* solid V(C10H21O)3O (C10H21O has SMILES CC(C)(C)C(C)([O-])C(C)(C)C), molecular crystal, space group C2/c, 4 formula units per primitive cell, an ordered model of a disordered crystal: PBE0-D4//rev-vdW-DF2 (remark: the same calculation in rev-vdW-DF2 missed its lab check on differences between like compounds) magnitude of the static lattice energy (vibrations neglected) 124.0 kJ mol⁻¹, approximate solid-to-gas enthalpy change at 298 K (static energy change − 2RT) 119.0 kJ mol⁻¹, D4 dispersion contribution to the static sublimation energy 157.2 kJ mol⁻¹